DFT results

At the optB88-vdW//rev-vdW-DF2 level, the reaction Ru(acac)2(CO)2* → Ru(CH3C(O)CHC(CH2)O)(acac)(CO)2* + H* on Ru(10-11) (acac: acetylacetonate) (remark: the same calculation in rev-vdW-DF2 missed its lab check; close to its periodic image, so may depend on the cell's size) shows an intrinsic activation energy of the surface step, from the adsorbed reactant of 0.13 eV and an apparent activation energy relative to the gas-phase reactant of -4.16 eV.
According to r²SCAN, an O atom (bonded to 3 Ga; 2.23 Å from the defect) at interstitial H (charge -1; as a hydroxyl; nearest metals Ga at 2.5 Å, In at 2.7 Å, Ga at 2.7 Å, Ga at 2.9 Å and Ga at 2.9 Å) in amorphous In-Ga oxide (In:Ga = 1:5) (remark: not checked against measurements; a learned potential made the glass; metals trap two of the electrons, and in HSE06 such forms are almost never as stable as charge +1; without the cell's charged background, about 0.2 eV higher per unit of positive charge; with the core hole its sign may differ) has an initial-state O 1s core-level binding energy shift relative to the O average in the defect-free film of 0.18 eV and an O 1s binding energy shift without final-state effects, relative to the same atom in the absence of the defect of 0.11 eV.